| Formula | Case | Functional | Remark | Al 2p3/2 binding energy shift relative to the substrate peak [eV] |
|---|---|---|---|---|
| F/AlN(0001) at θ = 0.75 F per surface Al | surface Al atom (bonded to 3 N, and to C and Zn of the adsorbate; 1.7 Å below the adsorbate-free surface's top heavy atom; one of 2 alike) beside intact adsorbed ZnEt2, adsorbate coverage of 1.00 per nm² | PBEsol ΔSCF on r²SCAN+rVV10 geometries | its lab check passed, but had no case like this; the slab has an unscreened polarization field; the slab's own field lowers the top's lines by roughly 0.55 eV against the substrate's; at best metastable, as a reacted form is lower; a bond of the surface opens | 0.14 |
| hydroxylated α-Al2O3(0001) (15.3 bridging OH/nm²) | Al atom (in C2H6Al; bonded to 2 C, and to 2 O of the surface) of the adsorbed product of the step O-H* + AlMe3 → O-AlMe2* + CH4, adsorbate coverage of 0.73 per nm² | HSE06 ΔSCF on r²SCAN+rVV10 geometries | its lab check passed, but had no case like this; the product may have lower forms | -0.21 |